DFT results

| Formula | System | Theory | Remark | Result |
|---|---|---|---|---|
| a-InGaZnO$_{4}$ cooled at a rate of 3 × 10¹² K/s | Zn atom (neighbours O at 1.96, 2.02 and 2.03 Å; H at 1.61 Å; nearest metal Zn at 2.65 Å; 1.61 Å from the defect) at an O vacancy with one H 2.1 Å away (charge -1; as H on metal; the missing O was bonded to 2 In, 1 Ga and 1 Zn; the metals nearest to the vacant site are In at 1.3 Å, In at 2.1 Å, Ga at 2.3 Å, Zn at 2.7 Å and Ga at 3.4 Å) | DFT-r2SCAN | such values missed their lab check; a learned potential made the glass; metals trap two of the electrons, and in HSE06 such forms are almost never as stable as charge +1 | ⁶⁷Zn quadrupolar coupling constant C_Q -14.4 MHz; electric field gradient asymmetry parameter 0.26 |
| amorphous Ga-Zn oxide (Ga:Zn = 1:5) | O atom (bonded to 1 Ga and 3 Zn; 3.71 Å from the defect) at an O vacancy with one H 2.3 Å away (charge -1; as H on metal; the missing O was bonded to 1 Ga and 3 Zn; the metals nearest to the vacant site are Zn at 1.3 Å, Ga at 1.5 Å, Zn at 2.0 Å, Zn at 2.4 Å and Zn at 3.5 Å) | DFT-r2SCAN | not checked against measurements; a learned potential made the glass; metals trap two of the electrons, and in HSE06 such forms are almost never as stable as charge +1; without the cell's charged background, about 0.2 eV higher per unit of positive charge; with the core hole its sign may differ | initial-state contribution to the O 1s binding energy shift from the average over O atoms in the defect-free film 0.10 eV; initial-state O 1s core-level binding energy shift relative to the same atom in the defect-free structure 0.05 eV |
| tetragonal (P42/nmc) ZrO2 with La on 6.25% of the cation sites and Ta on 6.25% of the cation sites | clamped to the polar phase's (001) plane at -2% biaxial strain, in its own lowest orientation, one quasi-random Zr28La2Ta2O64 cell | DFT-r2SCAN | the same calculation in r2SCAN+rVV10 missed its lab check | energy relative to the polar orthorhombic Pca2_1 film -2.5 meV per formula unit |
| amorphous mixed oxide of indium, gallium and zinc in the atomic proportions 2:1:3 | O atom (bonded to 2 In and 2 Zn; 3.31 Å from the defect) at an O vacancy with one H 3.6 Å away (charge -1; as H on metal; the missing O was bonded to 1 In, 2 Ga and 1 Zn; the metals nearest to the vacant site are Ga at 1.3 Å, In at 1.7 Å, Zn at 2.7 Å, Ga at 3.1 Å and Zn at 3.3 Å) | DFT-r2SCAN | not checked against measurements; a learned potential made the glass; metals trap two of the electrons, and in HSE06 such forms are almost never as stable as charge +1; without the cell's charged background, about 0.2 eV higher per unit of positive charge; with the core hole its sign may differ | initial-state contribution to the O 1s binding energy shift from the average over O atoms in the defect-free film 0.24 eV; initial-state O 1s core-level binding energy shift relative to the same atom in the defect-free structure -0.06 eV |